Task: estimate the DFT-r2SCAN result for tetragonal VHfTaO6(100) in P42nm, No. 102 (7.1 Å film).
Answer: magnetization M 0.22 μB/atom

Q: What does DFT-PBEsol give for Ni substituting for Cu in alpha-CuInSe2 (10% Ni)?
A: The max. atomic spin moment ms is 0.574 Bohr magnetons.

Q: What does HISS give for BaZn2InSn in P4/nmm?
A: The calculated electronic band gap is 0.00 eV.

Task: estimate the DFT-PBEsol result for Zr substituting for vanadium in L10 VRh (1 in 16).
Answer: substitution energy E_sub -0.39 eV

Q: What does BEEF-vdW give for Ni substituting for Si in orthorhombic Cu2ZnSiSe4 in Pmn21, No. 31 (1 in 4) (remark: doubtful: it includes the strain energy of another functional's geometry)?
A: The substitution energy E_sub is 1.16 eV.

Task: estimate the HSE12s result for a (110) thin film of Ti2TaBi (about 12 Å thick, with P for the outermost Bi).
Answer: calculated electronic band gap 0.00 eV

Task: estimate the DFT-r2SCAN result for In substituting for Mg (site 2 of 4) in Mg7ZnO8 in R-3m (14.3% In) (remark: doubtful).
Answer: net magnetic moment of the simulation cell (spin only) 0.220 Bohr magnetons and max. atomic spin moment ms 0.066 Bohr magnetons

Task: estimate the r2SCAN+SOC result for Tl substituting for Hg in Cu2HgGeSe2Te2 in C2 (1 in 4) (remark: doubtful: it includes the strain energy of another functional's geometry).
Answer: substitution energy E_sub 0.43 eV

Q: What does DFT-r2SCAN give for Cd substituting for Ag (site 3 of 3) in rhombohedral AgCu in R-3m, No. 166 (6.67% Cd)?
A: The unit-cell parameter a is 2.780 Å, the c-axis lattice parameter is 65.74 Å, the doped-site bond distance d_avg, averaged over the 12 nearest neighbours is 2.875 Å and the ΔV/V (per-atom volumes) is 0.633 %.

Q: What does DFT-HSE06 give for a (110) thin film of RbScO2 (about 10 Å thick (on the ordered crystal's own axes))?
A: The calculated electronic band gap is 3.95 eV.

Q: What does DFT-r2SCAN give for Pb substituting for In (site 2 of 6) in monoclinic In6NP3As2 in Pm, No. 6 (1 in 12)?
A: The unit-cell parameter a is 7.174 Å, the lattice parameter b is 4.141 Å, the c-axis lattice parameter is 10.09 Å, the doped-site bond distance d_avg, averaged over the 4 nearest neighbours is 2.668 Å and the ΔV/V (per-atom volumes) is 1.522 %.

Task: estimate the r2SCAN+SOC result for cubic NaBaHgBi(110) in F-43m, No. 216 (5.7 Å film).
Answer: ionization potential 3.10 eV

Q: What does PBEsol+SOC give for orthorhombic Fe5NiAl6 in Cmmm, No. 65?
A: The electronic DOS in a window of about ±0.4 eV centered on the Fermi energy is 0.967 states/eV per atom, the max. atomic spin moment ms is 0.761 Bohr magnetons and the largest orbital moment magnitude on any atom is 0.043 Bohr magnetons.

Q: What does DFT-PBEsol give for rhombohedral Cd3Zn2Se2Te3 in R3m, No. 160?
A: The direction-averaged hole mass mh (harmonic mean) is 0.171 m_e, the polycrystalline shear modulus in the Voigt-Reuss-Hill approximation is 18.03 GPa, the Young's modulus (Voigt–Reuss–Hill average) is 48.13 GPa, the c11 is 76.69 GPa and the c12 is 35.62 GPa.

Task: estimate the PET-MAD-S 1.6 (machine-learned potential) result for monoclinic TaNb2MoW2 in C2/m, No. 12.
Answer: V/N 16.8 A^3/atom

Q: What does DFT (LDA) give for monoclinic Mn2Ag2AlS6(110) in C2/m, No. 12 (9.7 Å film)?
A: The electronic DOS in a window of about ±0.2 eV centered on the Fermi energy is 0.493 states/eV per atom, the spin polarisation in the vicinity of the Fermi level is -16.73 % and the max. atomic spin moment ms is 2.872 Bohr magnetons.